{"compound": "regular Si-O bond adjacent to the HfO2/Si(001) interface", "system": "0.1 Å into the Si from interface 2, the lower (001) face of Si against HfO2, total charge 0, reaction: Si-O + H2 → Si-H + H-O", "method": "RPBE", "remark": "one path at one site in one model; not checked against measurements", "forward activation energy [eV]": 2.26}
{"compound": "Ga dangling bond back-bonded to three N atoms near the interface of SiO2 on the polar faces of Al0.25Ga0.75N", "system": "0.6 Å into the Al0.25Ga0.75N from interface 1, the metal face, (0001), of Al0.25Ga0.75N against SiO2, total charge 0, reaction: among the atoms of Ga-H + H2O, a step that breaks Ga-H, Ga-O and O-H and forms Al-O, Ga-O and H-H", "method": "RPBE", "remark": "one path at one site in one model; a more direct path may be much lower; may include a change elsewhere in the stack; not checked against measurements", "forward activation energy [eV]": 1.10, "reverse reaction barrier [eV]": 0.23}
{"compound": "unsaturated bond on a Si atom bonded to three O atoms, close to the interface of SiO2 on Si(110)", "system": "4.3 Å into the amorphous SiO2 from interface 2, total charge 0, reaction: Si• + H2O → Si-OH + H", "method": "DFT (r2SCAN)", "remark": "one path at one site in one model; an end point may not be fully relaxed; the climb out of an intermediate well exceeds this barrier; more than one step, with one saddle converged; not checked against measurements", "forward activation energy [eV]": 0.14}
{"compound": "a Si dangling bond (backed by two Si and one O) near the interface of HfO2/SiO2 on Si(001) (model 2)", "system": "0.5 Å into the Si from interface 1, the upper (001) face of Si against SiO2, total charge 0, reaction: Si• + HCl → Si-Cl + H", "method": "HISS", "remark": "one path at one site in one model; not checked against measurements", "forward activation energy [eV]": 0.69, "reverse reaction barrier [eV]": 0.65, "ΔE = E_final − E_initial [eV]": 0.04}
{"compound": "O vacancy in the near-interface region of SiO2 on strained Si0.5Ge0.5(001) (matched to Si)", "system": "5.7 Å into the amorphous SiO2 from interface 1, total charge +1, reaction: Si-H-Si → Si-Si + H on a nearby anion", "method": "HISS", "remark": "one path at one site in one model; not checked against measurements", "forward activation energy [eV]": 2.76}
{"compound": "regular Si-N bond adjacent to the Si3N4/Si(001) interface", "system": "1.7 Å into the amorphous Si3N4 from interface 2, total charge 0, reaction: among the atoms of Si-N + H2, a step that breaks H-H and forms Si-H and N-H", "method": "hybrid DFT (HSE06)", "remark": "one path at one site in one model; a more direct path may be much lower; not checked against measurements", "forward activation energy [eV]": 2.43, "reverse reaction barrier [eV]": 1.17}
{"compound": "near-interface Si-O bond in amorphous SiO2/β-Ga2O3(-201)", "system": "1.7 Å into the amorphous SiO2 from interface 1, total charge 0, reaction: Si-O + H2 → Si-H + H-O", "method": "r2SCAN+rVV10", "remark": "one path at one site in one model; the bonds that change differ from those named; an end point may not be fully relaxed; more than one step, with one saddle converged; the reactants have a lower arrangement; not checked against measurements", "forward activation energy [eV]": 1.20}
{"compound": "a Si dangling bond (backed by two Si and one O) near the interface of Al2O3/SiO2 on Si(001)", "system": "0.5 Å into the Si from interface 1, the upper (001) face of Si against SiO2, total charge 0, reaction: Si• + H2 → Si-H + H", "method": "hybrid DFT (HSE06)", "remark": "one path at one site in one model; the released atom ends up bonded, not free; this method missed its lab check", "forward activation energy [eV]": 0.86, "reverse reaction barrier [eV]": 0.79, "ΔE = E_final − E_initial [eV]": 0.07}
{"compound": "regular Ge-Ge bond near the GeO2/Ge(001) interface (model 2)", "system": "0.0 Å into the Ge from interface 1, total charge 0, reaction: Ge-Ge + H2O → Ge-OH + H-Ge", "method": "r2SCAN+rVV10", "remark": "one path at one site in one model; the bonds that change differ from those named; not checked against measurements", "forward activation energy [eV]": 1.73, "reverse reaction barrier [eV]": 0.98, "ΔE = E_final − E_initial [eV]": 0.75}
{"compound": "an O vacancy near the interface of HfO2/SiO2 on Si0.75Ge0.25(001) strained to Si", "system": "0.3 Å into the Si0.75Ge0.25 from interface 1, the upper (001) face of Si0.75Ge0.25 against SiO2, total charge 0, reaction: Si-Si + H2S → Si-SH + H-Si", "method": "DFT (r2SCAN)", "remark": "one path at one site in one model; an end point may not be fully relaxed; more than one step, with one saddle converged; not checked against measurements", "forward activation energy [eV]": 1.69}
{"compound": "O vacancy near the polar 4H-SiC/SiO2 interfaces (model 3)", "system": "0.6 Å into the amorphous SiO2 from interface 2, the C face, (000-1), of 4H-SiC against SiO2, total charge 0, reaction: Si-C + H2O → Si-OH + H-C", "method": "HISS", "remark": "one path at one site in one model; the bonds that change differ from those named; may include a change elsewhere in the stack; not checked against measurements", "forward activation energy [eV]": 3.14, "reverse reaction barrier [eV]": 3.30, "ΔE = E_final − E_initial [eV]": -0.16}
{"compound": "O vacancy near the interface of amorphous SiO2 on rutile SnO2(101)", "system": "1.9 Å into the rutile SnO2 from interface 1, total charge 0, reaction: the O vacancy + H2 → 2 H on its cations", "method": "hybrid DFT (HSE06)", "remark": "one path at one site in one model; the H2 is bound to the site; not checked against measurements", "forward activation energy [eV]": 0.16, "reverse reaction barrier [eV]": 1.52, "ΔE = E_final − E_initial [eV]": -1.36}
{"compound": "an O vacancy near the interface of HfO2 on Ge(001)", "system": "0.4 Å into the amorphous HfO2 from interface 1, the upper (001) face of Ge against HfO2, total charge 0, reaction: the O vacancy + H2 → 2 H on its cations", "method": "hybrid DFT (HSE06)", "remark": "one path at one site in one model; the bonds that change differ from those named; not checked against measurements", "forward activation energy [eV]": 1.48, "reverse reaction barrier [eV]": 1.92, "ΔE = E_final − E_initial [eV]": -0.44}
{"compound": "SiO2 on Si0.75Ge0.25(110) strained to Si", "system": "Si dangling bond (backed by three Si, a centre of the Pb family) near the interface, 0.7 Å into the Si0.75Ge0.25 from interface 2, total charge 0, reaction: Si-H + HF → Si-F + H2", "method": "r2SCAN+rVV10", "remark": "one path at one site in one model; an end point may not be fully relaxed; not checked against measurements", "forward activation energy [eV]": 1.31}
{"compound": "V_O defect in the interface region of a-Al2O3 on a-InGaZn4O7", "system": "0.7 Å into the amorphous Al2O3 from interface 1, total charge +2, reaction: H in the O vacancy + H on a nearby anion → the vacancy + H2", "method": "hybrid DFT (HSE06)", "remark": "one path at one site in one model; the H2 is bound to the site; the top is that of the reactants' approach, before the bond breaks; the reactants have a lower arrangement; not checked against measurements", "forward activation energy [eV]": 0.02}
{"compound": "an O vacancy near the interface of orthorhombic Hf0.5Zr0.5O2(100) on amorphous Al2O3", "system": "1.3 Å into the amorphous Al2O3 from interface 1, total charge 0, reaction: the O vacancy + H2 → 2 H on its cations", "method": "DFT (r2SCAN)", "remark": "one path at one site in one model; the H2 is bound to the site; the reactants have a lower arrangement; not checked against measurements", "forward activation energy [eV]": 0.10, "ΔE = E_final − E_initial [eV]": -2.08}
{"compound": "regular Al-O bond near the interface of amorphous Al2O3 on SnO(001)", "system": "0.4 Å into the amorphous Al2O3 from interface 1, total charge 0, reaction: Al-O + H2O → Al-OH + H-O", "method": "r2SCAN+rVV10", "remark": "one path at one site in one model; may include a change elsewhere in the stack; not checked against measurements", "forward activation energy [eV]": 0.28, "reverse reaction barrier [eV]": 1.17, "ΔE = E_final − E_initial [eV]": -0.89}
{"compound": "V_O near the interface of amorphous Al2O3 deposited on monolayer MoS2", "system": "2.1 Å into the amorphous Al2O3 from interface 1, total charge +1, reaction: H in the O vacancy → the vacancy + H on a nearby anion", "method": "HISS", "remark": "one path at one site in one model; an end point may not be fully relaxed; may include a change elsewhere in the stack; not checked against measurements", "forward activation energy [eV]": 2.52, "reverse reaction barrier [eV]": 1.68, "ΔE = E_final − E_initial [eV]": 0.85}
{"compound": "an O vacancy near the interface of amorphous HfO2 on amorphous SiO2 (model 2)", "system": "5.3 Å into the amorphous SiO2 from interface 1, total charge 0, reaction: Si-Si + H2 → Si-H + H-Si", "method": "r2SCAN+rVV10", "remark": "one path at one site in one model; not checked against measurements", "forward activation energy [eV]": 1.81, "reverse reaction barrier [eV]": 2.96, "ΔE = E_final − E_initial [eV]": -1.16}